DFT results

a free-standing (101) film of 6 cation layers cut from rutile (P42/mnm) TiO2, at -2% biaxial strain, bare by HSE06 on r2SCAN+rVV10 geometries (remark: not checked against measurements; these methods wrongly put other TiO2 phases below rutile) -> energy relative to the bulk rutile (P42/mnm) phase without strain 314.4 meV per cation, energy of the equally strained crystal that it was cut from relative to the bulk rutile (P42/mnm) phase without strain 28.0 meV per cation